Q: What does DFT (r2SCAN) give for BaCoTe3 in P21/m?
A: The density is 6.11 g/cm³, the energy above competing phases is 86 meV/atom, the cohesive energy is 3.58 eV/atom and the states at Fermi level is 0.38 per eV per atom.